According to r²SCAN, the C_{i} defect in cubic tungsten mononitride (WN) in #221 (under 1 bar each of CH4 and H2, if no compound forms) (remark: not checked against measurements; beyond the dilute limit, so only a formal value) has a log₁₀ solubility of C (C/host atomic ratio) at 800 °C of -0.7.